Crystal & Space group & System & Method & Remark & Density of states within about 0.2 eV of the Fermi level [states/eV per atom] \\
\hline
Pt₄AgCu₅ (101) & No. 123 & slab thickness = 5.4 Å & hybrid DFT (HSE06) & - & 0.430 \\
YNi4Ga2Al & R-3m & (11-20) surface, 10.0 Å film & DFT (r2SCAN) & - & 0.551 \\
Mo₅Ir₄Ni & No. 123 & - & DFT (LDA) & - & 0.662 \\
ZrTi₂Nb₆ (010) & No. 12 & slab thickness = 4.6 Å & DFT-PBEsol & doubtful & 1.388 \\
Pt₃Sn (10-10) & No. 194 & slab thickness = 9.8 Å & DFT-PBEsol & - & 0.882 \\
LaPd₂Sn₂ (110) & No. 12 & slab thickness = 13.0 Å & DFT (r2SCAN) & - & 0.478 \\
La₃Ni₂N₃P₂ (100) & No. 139 & slab thickness = 3.8 Å & r2SCAN+rVV10 & - & 0.494 \\
ordered LaGa₀.₅Al₂.₅ & No. 38 & - & r2SCAN+SOC & doubtful & 0.278 \\